Computed values

* monoclinic KFeCr₂O₈ [C2/m]: r2SCAN+U elastic constant (C46) 0.2 GPa
* orthorhombic Mn₅Si [Cmmm]: r2SCAN meta-GGA elastic constant (C11) 161 GPa, elastic constant (C12) 65.4 GPa, elastic constant (C13) 60.1 GPa, elastic constant (C22) 119 GPa, elastic constant (C23) 72.9 GPa, elastic constant (C33) 153 GPa
* tetragonal Ba₅Sb₂OS [P4/mmm]: r2SCAN+rVV10 elastic constant (C11) 75.0 GPa, elastic constant (C12) 20.1 GPa, elastic constant (C13) 21.5 GPa, elastic constant (C33) 76.6 GPa, elastic constant (C44) 19.2 GPa, elastic constant (C66) 23.3 GPa
* YTiZn2 [P4/mmm]: r2SCAN meta-GGA elastic constant (C11) 110 GPa, elastic constant (C12) 68.1 GPa, elastic constant (C13) 63.0 GPa, elastic constant (C33) 145 GPa, elastic constant (C44) 63.5 GPa, elastic constant (C66) 80.2 GPa
* monoclinic AgZnGaTe₃ [Cm]: r2SCAN+rVV10 elastic constant (C46) -5.6 GPa
* Sm2Mo2C3 [C2/m]: r2SCAN meta-GGA elastic constant (C11) 287 GPa, elastic constant (C12) 114 GPa, elastic constant (C13) 107 GPa, elastic constant (C22) 255 GPa, elastic constant (C23) 93.0 GPa, elastic constant (C33) 264 GPa
* tetragonal Zr₂PdCu₃In₂ [P-4m2]: r2SCAN meta-GGA elastic constant (C11) 222 GPa, elastic constant (C12) 63.8 GPa, elastic constant (C13) 119 GPa, elastic constant (C33) 172 GPa, elastic constant (C44) 79.7 GPa, elastic constant (C66) 26.6 GPa
* orthorhombic CaMg₇Al₅ [Imm2]: r2SCAN meta-GGA elastic constant (C44) 26.5 GPa, elastic constant (C55) 29.2 GPa, elastic constant (C66) 27.4 GPa